Calculated properties

formula  space group  functional  CIE 1976 lightness  color coordinate a*  CIELAB b*  CIELAB chroma C*
TiNi15Sn4  P4/mmm, No. 123  r2SCAN  83  1  9  9